Computed values

- TiMn2O6 (space group P-31m): r2SCAN+U in-plane (ab) hole effective mass 3.2 m_0, c-axis hole effective mass 1.2 m_0
- Ba2F5 (space group Ibam): DFT (r2SCAN) elastic modulus c44 26.6 GPa, elastic modulus c55 29.5 GPa, elastic modulus c66 26.0 GPa